Calculated properties

PBE+D3 gives As_Se in a sheet of GaSe (with 25% arsenic) (remark: doubtful) a work function of 5.14 eV.

RPBE predicts that zincblende FeN(110) surface (10.3 Å slab) (remark: doubtful) has a work function of 4.94 eV.

Experiment gives the (001) surface of Mo (Im-3m) a work function of 4.4 eV (single crystal, (001) face). LDA predicts that the (001) surface of Mo [Im-3m] (9.5 Å film) has a work function of 4.20 eV.

r2SCAN gives a (100) thin film of PdNiGeSi (around 8 Å in thickness, indices relative to the ordered structure's axes, outermost Ge exchanged for Zr) a work function of 3.88 eV.

PBEsol gives WMoN2(100) surface [Pnnm, #58] (7.3 Å slab) a work function of 4.48 eV.

LDA predicts that epsilon-Ag3Sn(100) surface (9.6 Å slab) has a work function of 4.74 eV.

WC gives the (010) surface of PdS2 [Pbca] (8.4 Å film) a work function of 4.94 eV.

In experiments on Cr (Im-3m), the work function is 4.6 eV (average value). r2SCAN+rVV10 predicts that α-Cr(111) surface (4.9 Å slab) has a work function of 4.29 eV.

PBE gives a (010) thin film of TiAl2 (around 12 angstroms thick, outermost aluminum swapped out for iridium) a work function of 4.10 eV.

Measurements on InP (zincblende, F-43m) find a work function of 4.65 eV. r2SCAN gives B1 InP(001) surface (13.6 Å slab) a work function of 4.72 eV.

PBE predicts that NiAs-type NiBi(10-10) surface (10.7 Å slab) has a work function of 4.10 eV.

PW91 gives a (110) thin film of Al (around 7 angstroms thick, outermost aluminum swapped out for indium) a work function of 3.93 eV.